{"formula": "Fe-Co-Pd-Ni compound Fe4CoPd2Ni", "sg": "I4/mmm", "xc": "WC", "net moment [μB/atom]": 1.72}
{"formula": "Ta2TiO6 (tantalum titanium oxide)", "sg": "P4_2/mnm", "xc": "DFT (r2SCAN)", "net moment [μB/atom]": 0.22}
{"formula": "L10 MnNi", "sg": "P4/mmm", "xc": "BEEF-vdW", "net moment [μB/atom]": 2.15}
{"formula": "cerium monosilicide (010) surface", "sg": "Pnma", "case": "3.8 Å thick layer", "xc": "hybrid DFT (HSE06)", "net moment [μB/atom]": 0.50}
{"formula": "Sc-Ti-Co compound ScTi5Co6", "sg": "Immm", "xc": "DFT-PBEsol", "net moment [μB/atom]": 0.29}
{"formula": "Ni-Cu compound Ni4Cu3", "sg": "I4/mmm", "xc": "DFT-PBEsol", "net moment [μB/atom]": 0.25}
{"formula": "CrTaC2 (chromium tantalum carbide)", "sg": "P4/mmm", "case": "(110) face, 4.3 Å thick layer", "xc": "DFT-PBEsol", "remark": "doubtful", "net moment [μB/atom]": 0.11}
{"formula": "MgLa2FeSe6 (magnesium lanthanum iron selenide)", "sg": "R-3", "xc": "hybrid DFT (HSE06)", "net moment [μB/atom]": 0.06}
{"formula": "V-Cr-Mn compound V4CrMn3", "sg": "P4/mmm", "case": "(110) face, 6.0 Å thick layer", "xc": "DFT-PBEsol", "remark": "doubtful", "net moment [μB/atom]": 0.23}
{"formula": "Ni-Co-Cu-In compound Ni6CoCu2In6", "sg": "R-3", "xc": "DFT (LDA)", "net moment [μB/atom]": 0.15}
{"formula": "antiperovskite Co3InN", "xc": "N12", "net moment [μB/atom]": 0.52}
{"formula": "Ru2Ir3Co2", "sg": "C2/m", "case": "(100) surface, 8.7 Å film", "xc": "vdW-DF-cx", "net moment [μB/atom]": 0.43}
{"formula": "TiMnO4 (titanium manganese oxide)", "sg": "P2/c", "case": "(001) face, 9.7 Å thick layer", "xc": "DFT (LDA)", "remark": "not the ground state", "net moment [μB/atom]": 0.50}
{"formula": "Ba2RuO2Se2", "sg": "C2/m", "xc": "hybrid DFT (HSE06)", "net moment [μB/atom]": 0.29}
{"formula": "Fe3Co2Ni5", "sg": "P2/m", "xc": "DFT-PBEsol", "net moment [μB/atom]": 1.45}
{"formula": "Mn-Al compound MnAl2", "sg": "Fddd", "case": "(010) face, 9.8 Å thick layer", "xc": "DFT (r2SCAN)", "net moment [μB/atom]": 0.92}